compound, system, method, remark, "binding energy of the Pt 4f7/2 photoemission line (zero at the Fermi level, calibrated using one measured line) [eV]", EB(Pt 4f7/2) − EB(substrate Pt 4f7/2) [eV]
"Pt(111)-(2×2)-O (θ = 1/4, fcc sites)", "surface Pt atom (bonded to 9 Pt, and to Ru of the adsorbate; 1.2 Å below the adsorbate-free surface's top heavy atom; one of 2 alike) beside the adsorbed product of the step RuCp2 → Ru(C5H5)* + C5H5*, 0.94 nm⁻² coverage", PBEsol ΔSCF on r2SCAN+rVV10 geometries, "its lab check passed, but had no case like this; the program warned about the relaxation's electronic state; the product may have lower forms", 70.90, -0.16